Computed values

Cl_N in the TiN(001)/a-HfO₂/TiN(001) stack with 5.2 excess O per nm² (in the electrode's outer plane at interface 1, at a site bonded to 1 Hf + 5 Ti, 8.6×10¹³ per cm²) was studied in r2SCAN (remark: one site in one model; includes another atom's leaving its site; not checked against measurements), where its E^f at EF of the metal electrode, vs. Cl₂ and N₂ molecules equals 0.88 eV.